First-principles data

DFT-PBEsol run on alpha-TiO(100) surface (C2/m), 9.7 Å slab finished: N(E) within ~0.2 eV of E_F = 0.510 states/eV per atom
DFT-PBEsol run on Cd2NF (R-3m) finished: N(E) within ~0.2 eV of E_F = 0.158 states/eV per atom, average band velocity magnitude at E_F = 2.334 10⁵ m/s
DFT-PBEsol run on K5Ba2Sb3, (100)-cut slab, thickness t ≈ 9 Å (ordered-cell indices), Rb substitution at the outermost K sites finished: N(E) within ~0.2 eV of E_F = 0.248 states/eV per atom
DFT (r2SCAN) run on Heusler NbRu2Al(110) surface, 4.4 Å slab finished: N(E) within ~0.2 eV of E_F = 0.736 states/eV per atom
DFT-PBE run on NbMo2CN2(11-20) surface (P3m1), 4.4 Å slab finished: N(E) within ~0.2 eV of E_F = 0.688 states/eV per atom
DFT-PBEsol run on 4H-Ag (P63/mmc), (0001) surface, 16.5 Å film finished: N(E) within ~0.2 eV of E_F = 0.294 states/eV per atom
PBE+D3(BJ) run on TiVSe2Te2 (Pm), sheet, 2 layers finished: N(E) within ~0.2 eV of E_F = 0.543 states/eV per atom, spin polarisation near the Fermi level = 41.78 %, maximum local spin moment = 1.254 μ_B
DFT-PBE run on CoPd(11-20) surface (P-6m2), 6.6 Å slab finished: N(E) within ~0.2 eV of E_F = 1.282 states/eV per atom, spin polarisation near the Fermi level = -73.99 %, maximum local spin moment = 2.029 μ_B
DFT (LDA) run on TaNbN (P4/nmm), (100) surface, 7.8 Å film finished: N(E) within ~0.2 eV of E_F = 0.752 states/eV per atom
rSCAN run on CaBi2 (Cmcm), (001) surface, 9.0 Å film finished: N(E) within ~0.2 eV of E_F = 0.395 states/eV per atom
DFT-PBEsol run on SrCo2P2(101) surface (I4/mmm), 7.1 Å slab finished: N(E) within ~0.2 eV of E_F = 0.534 states/eV per atom, maximum local spin moment = 0.000 μ_B
RPBE run on LiGaTe2 (R3m) (remark: doubtful) finished: N(E) within ~0.2 eV of E_F = 0.035 states/eV per atom